| Formula | Space group | Functional | Remark | Energy of mixing ΔE_mix (reference states: AuCuSn2 and AuCuIn2, both in space group P-3m1) [meV per atom] |
|---|---|---|---|---|
| Au2Cu2In3Sn | P3m1 | MACE-MPA-0 (machine-learned potential) | doubtful: the cell and its end members may not have kept one structure | -0.606 |